First-principles data

- Si2Te (Cmcm): r2SCAN+rVV10 net magnetization 0.00 μB/atom
- MgBe2N2 (P-3m1): HSE net magnetization 0.00 μB/atom